DFT results

Formula	Case	Method	Remark	Thermochemical threshold energy at 0 K [eV]
gas-phase dissociative ionization e⁻ + Fe(C6H6)(C4H6) → Fe(C6H6) + 1,3-C4H6⁺ + 2 e⁻	ligand: butadiene	PBE0-D3(BJ)//ωB97X-D3(BJ)	not checked against measurements; the double hybrid and the other functionals disagree	10.80